Computed values

ordered WSe1.5S0.5, isolated sheet
functional: DFT (PBEsol)
a-axis lattice constant: 3.238 Å
b-axis length: 5.604 Å
average nearest-neighbor distance: 2.460 Å
vertical distance between the top and bottom atoms: 3.398 Å